First-principles data

r2SCAN gives Ca3MgAg2 (P4/mmm) a mean Bader basin volume (Ca) of 16.2 Å³, a mean Bader basin volume (Mg) of 40.6 Å³ and a mean Bader basin volume (Ag) of 36.8 Å³. r2SCAN gives Hf3Pt4Zn2 (C2/m) a mean Bader basin volume (Hf) of 12.9 Å³, a mean Bader basin volume (Pt) of 22.3 Å³ and a mean Bader basin volume (Zn) of 13.9 Å³. r2SCAN gives Sr2Pd6BP (R-3m) a mean Bader basin volume (Sr) of 17.7 Å³, a mean Bader basin volume (Pd) of 19.9 Å³, a mean Bader basin volume (B) of 7.0 Å³ and a mean Bader basin volume (P) of 17.5 Å³. r2SCAN predicts that MnPdCuGa (F-43m) has a mean Bader basin volume (Mn) of 11.2 Å³, a mean Bader basin volume (Pd) of 17.9 Å³, a mean Bader basin volume (Cu) of 13.2 Å³ and a mean Bader basin volume (Ga) of 13.4 Å³.